Computed values

| Compound | Symmetry | Case | Theory | Remark | Result |
|---|---|---|---|---|---|
| Pt2ZnAg | P4/mmm | - | rSCAN | doubtful | mean carrier speed at the Fermi energy 6.211 10⁵ m/s |
| δ2-MoN | - | - | vdW-DF-C09 | doubtful | mean carrier speed at the Fermi energy 3.563 10⁵ m/s |
| CsCl-type AlIr | - | - | DFT-PBEsol | - | mean carrier speed at the Fermi energy 4.637 10⁵ m/s |
| Ce2TeS | P4/mmm | - | DFT-PBEsol | - | mean carrier speed at the Fermi energy 1.000 10⁵ m/s; largest single-site spin moment (m_max) 0.677 μ_B |
| 4H-Ag | - | started as P63/mmc | TPSS | doubtful | mean carrier speed at the Fermi energy 13.72 10⁵ m/s |
| NaSn3 | Pm-3m | -1.2% uniaxial strain along [001] | DFT-r2SCAN | doubtful | mean carrier speed at the Fermi energy 7.431 10⁵ m/s |
| Se | Pbam | - | DFT (LDA) | doubtful | mean carrier speed at the Fermi energy 11.23 10⁵ m/s |
| BaTiPCl | R3m | - | DFT-PBEsol | - | mean carrier speed at the Fermi energy 1.602 10⁵ m/s |
| AuBNCl | P3m1 | - | AM05 | - | mean carrier speed at the Fermi energy 1.798 10⁵ m/s |
| MgGeN2 | P-6m2 | - | rev-vdW-DF2 | doubtful | mean carrier speed at the Fermi energy 1.790 10⁵ m/s |
| L12 LuAl3 | Pm-3m | - | DFT-r2SCAN | doubtful | mean carrier speed at the Fermi energy 8.143 10⁵ m/s |
| ordered Ta0.5Nb0.5C | P4/mmm | - | DFT-PBEsol | - | mean carrier speed at the Fermi energy 8.609 10⁵ m/s |
| B2 CoFe | Pm-3m | - | DFT-PBE | doubtful | mean carrier speed at the Fermi energy 3.559 10⁵ m/s |
| InGaSe2 | P4/mmm | - | DFT-PBEsol | doubtful | mean carrier speed at the Fermi energy 8.112 10⁵ m/s |
| La3Pb | Pm-3m | - | DFT-PBEsol | doubtful | mean carrier speed at the Fermi energy 3.133 10⁵ m/s |
| AgCuSn2 | P4mm | - | DFT (LDA) | doubtful | mean carrier speed at the Fermi energy 8.686 10⁵ m/s |